bare Cu(100), ordered monolayer of the carboxylic acid C11H5F17O2 (R-COOH → RCOO* + ½ H2, R = 1H,1H,2H,2H-perfluorodecyl), 2.25 molecules per nm², 1 per cell | optB88-vdW on rev-vdW-DF2 geometries (remark: not checked against measurements; noisy by about 0.05 eV) | work function of the uncoated surface 4.85 eV
clean amorphous InGaZnO4, surface O atom (bonded to Ga, and to C of the adsorbate; 0.1 Å above the adsorbate-free surface's top heavy atom) beside intact adsorbed hexafluorobutadiene, adsorbed at an areal density of 0.86/nm² | r²SCAN on r²SCAN+rVV10 geometries (remark: one small patch, and a learned potential made the glass; a bond of the surface opens) | Bader charge of O (ground state) -1.23 e | Bader charge of O (with the core hole, counting its charge) -0.69 e
V5SiB2 in No. 140, after r2SCAN structural relaxation | PBEsol + Boltzmann transport with a constant mean free path (remark: the same calculation in r2SCAN missed its lab check) | apparent carrier density from the size of the mean Hall coefficient at 295 K 1.54 ×10²² cm⁻³ | Hall mobility at 295 K per nm of mean free path 2.40 cm²/(V s)
amorphous Al2O3 with 7.2 OH per nm², reaction O-H* + Mo(NMe2)4 → O-Mo(NMe2)3* + HNMe2 (Mo(NMe2)4 = tetrakis(dimethylamido)molybdenum) at a full inhibitor layer of bis(dimethylamino)dimethylsilane (bound by SiMe2(NMe2)2 + H* → SiC4H12N* + C2H7N; 1.8 per nm²), less one molecule per cell,, 1.11 nm² cell | rev-vdW-DF2//r²SCAN+rVV10 (remark: not checked against measurements; its electronic state is in doubt; one patch of a glass that a learned potential made; the slab has a lower form) | reaction energy (from the separated reactants to the separated products) -0.23 eV
a-InGaZnO (In:Ga:Zn = 1:3:2), Ga atom (bonded to 4 O; 3.91 Å from the defect) at an O vacancy (charge +2; the missing O was bonded to 2 In and 2 Zn; nearest metals In at 2.0 Å, In at 2.2 Å, Zn at 2.7 Å, Zn at 3.2 Å and Zn at 3.7 Å) | HSE06 on r²SCAN geometries (remark: such values missed their lab check; a learned potential made the glass) | quadrupole coupling C_Q of ⁷¹Ga 15.1 MHz
bixbyite indium oxide in No. 206, S6 site of the In sublattice | HSE06 | distance from In to O (the 6 nearest O) 2.18 Å | stretching force constant between In and O (the 6 nearest O) 4.2 eV/Å²
amorphous HfO2 with 6.7 OH groups/nm², O atom (bonded to C) of intact adsorbed CO, adsorbed at an areal density of 0.84/nm² | r²SCAN+rVV10 (remark: one small patch, and a learned potential made the glass) | bond length O-C 1.13 Å | height above the adsorbate-free surface's top heavy atom -0.9 Å
Ga-doped tetragonal (P42/nmc) ZrO2 with Ga on 6.25% of cation sites and compensating vacancies on 1.56% of O sites, lattice-matched to the polar phase's (001) plane under 0% biaxial strain, own minimum-energy orientation, cation disorder from a single Zr30Ga2O63 SQS | r²SCAN+rVV10 | mean Bader charge of Ga 1.99 e | mean Bader charge of Zr 2.69 e | mean Bader charge of O -1.34 e